Computed values

* calcium ad-atom on a single freestanding sheet of 2H-phase WS2: rev-vdW-DF2 (remark: depends on the cell's size; not checked against measurements) binding energy of the free neutral atom to the sheet (positive if bound) 1.12 eV